Computed values

1. Rb2RuTe3O12 in R-3m: r²SCAN shifted to the HSE06 gap n<sub>o</sub>(589 nm) 2.10, c-axis refractive index at 589 nm 2.42
2. Tl<sub>2</sub>YAcS<sub>4</sub> in P2/m: r²SCAN+rVV10 shifted to the HSE06 gap refractive index along the b axis at 589 nm 2.67, refractive index along the a axis at 589 nm 2.67, refractive index along c* at a wavelength of 589 nm 2.73
3. C13H13NO3S in P-1: r²SCAN+rVV10 shifted to the HSE06 gap n at 589 nm along the indicatrix axis 18° from the crystallographic c axis 1.67, n(589 nm) at 32° from the b axis 1.82, principal refractive index at 589 nm (46° from a) 1.90
4. BaFeP<sub>2</sub>O<sub>7</sub> in P2<sub>1</sub>/c: r²SCAN+U shifted to the HSE06 gap n at 589 nm along the indicatrix axis 33° from the crystallographic c axis 1.69, refractive index along the b axis at 589 nm 1.69, principal refractive index at 589 nm (10° from a) 1.70
5. KTlWS4 in P21/m: r²SCAN+rVV10 shifted to the HSE06 gap refractive index nearly perpendicular to (100) at a wavelength of 589 nm 2.57, n at 589 nm along the indicatrix axis 5° from the crystallographic c axis 2.63, refractive index along the b axis at 589 nm 2.64
6. BaHoAgSe<sub>3</sub> in Cmcm: r²SCAN+rVV10 shifted to the HSE06 gap refractive index along the a axis at 589 nm 2.81, refractive index along the b axis at 589 nm 2.72, c-axis refractive index at 589 nm 2.77
7. FrTl<sub>5</sub>Cl<sub>6</sub> in C2/m: r²SCAN+rVV10 shifted to the HSE06 gap principal refractive index at 589 nm (26° from a) 2.06, refractive index along the b axis at 589 nm 2.07, n at 589 nm along the indicatrix axis 45° from the crystallographic c axis 2.07
8. Ca<sub>2</sub>RuIrO<sub>6</sub> in C2/m: r²SCAN shifted to the HSE06 gap principal refractive index at 589 nm (9° from a) 2.39, RI (λ = 589 nm, close to the ac-plane normal) 3.17, refractive index at 589 nm approximately along c* 3.39
9. Mg<sub>2</sub>MnTe<sub>3</sub> in Cc: r²SCAN+rVV10 shifted to the HSE06 gap refractive index nearly perpendicular to (100) at a wavelength of 589 nm 2.45, RI (λ = 589 nm, close to the ac-plane normal) 2.45, c-axis refractive index at 589 nm 2.47
10. C2H2N4O12 in P21/c: r²SCAN+rVV10 shifted to the HSE06 gap principal refractive index at 589 nm (46° from a) 1.60, refractive index along the b axis at 589 nm 1.73, n at 589 nm along the indicatrix axis 39° from the crystallographic c axis 1.76
11. SrCuInTe<sub>3</sub> in P2<sub>1</sub>/m: r²SCAN+rVV10 shifted to the HSE06 gap principal refractive index at 589 nm (25° from a) 3.38, refractive index along the b axis at 589 nm 3.47, n at 589 nm along the indicatrix axis 39° from the crystallographic c axis 4.45
12. LaBTeO<sub>5</sub> in Pbca: r²SCAN shifted to the HSE06 gap refractive index along the a axis at 589 nm 1.95, refractive index along the b axis at 589 nm 1.98, c-axis refractive index at 589 nm 2.00
13. NaCoMnCl<sub>6</sub> in C2/c: r²SCAN+U shifted to the HSE06 gap principal refractive index at 589 nm (33° from a) 1.73, n at 589 nm along the indicatrix axis 35° from the crystallographic c axis 2.10, refractive index along the b axis at 589 nm 2.29
14. RbGdCdSe<sub>3</sub> in Cmcm: r²SCAN+rVV10 shifted to the HSE06 gap refractive index along the a axis at 589 nm 2.54, refractive index along the b axis at 589 nm 2.39, c-axis refractive index at 589 nm 2.55
15. RaSbO<sub>2</sub>I in Cmcm: r²SCAN+rVV10 shifted to the HSE06 gap refractive index along the a axis at 589 nm 2.12, refractive index along the b axis at 589 nm 2.08, c-axis refractive index at 589 nm 2.17
16. LaCmO2Br2 in P4mm: r²SCAN+rVV10 shifted to the HSE06 gap n<sub>o</sub>(589 nm) 2.15, c-axis refractive index at 589 nm 2.10
17. BaTm<sub>2</sub>O<sub>4</sub> in Pnma: r²SCAN shifted to the HSE06 gap refractive index along the a axis at 589 nm 1.96, refractive index along the b axis at 589 nm 1.99, c-axis refractive index at 589 nm 1.97
18. Ag2MnCr2Se6 in C2/m: r²SCAN shifted to the HSE06 gap principal refractive index at 589 nm (8° from a) 3.68, refractive index along the b axis at 589 nm 3.60, refractive index at 589 nm approximately along c* 3.88
19. In<sub>2</sub>NpBr<sub>8</sub> in C2/m: r²SCAN+rVV10 shifted to the HSE06 gap refractive index along the b axis at 589 nm 1.91, n at 589 nm along the indicatrix axis 25° from the crystallographic c axis 2.03, principal refractive index at 589 nm (55° from a) 2.18
20. Si<sub>2</sub>NCl<sub>5</sub> in P2<sub>1</sub>/c: r²SCAN+rVV10 shifted to the HSE06 gap n at 589 nm along the indicatrix axis 42° from the crystallographic c axis 1.62, refractive index along the b axis at 589 nm 1.69, principal refractive index at 589 nm (21° from a) 1.70
21. LiTlSr<sub>2</sub>Br<sub>6</sub> in R3: r²SCAN+rVV10 shifted to the HSE06 gap n<sub>o</sub>(589 nm) 1.87, c-axis refractive index at 589 nm 1.85
22. RbLiReBr<sub>6</sub> in P-31c: r²SCAN+rVV10 shifted to the HSE06 gap n<sub>o</sub>(589 nm) 1.99, c-axis refractive index at 589 nm 1.94
23. LiTl2AsBr6 in R-3: r²SCAN+rVV10 shifted to the HSE06 gap n<sub>o</sub>(589 nm) 2.48, c-axis refractive index at 589 nm 2.47
24. BaH<sub>2</sub>P<sub>2</sub>O<sub>6</sub>·2H<sub>2</sub>O in C222<sub>1</sub>: r²SCAN shifted to the HSE06 gap refractive index along the a axis at 589 nm 1.61, refractive index along the b axis at 589 nm 1.63, c-axis refractive index at 589 nm 1.65